compound	space group	method	density of states within about 0.4 eV of the Fermi energy [states/eV per atom]
InAl5P4Sb2	#156	LDA	0.109